DFT results

[GW (G₀W₀@PBE)] AlBN2 in No. 31: computed band gap = 5.62 eV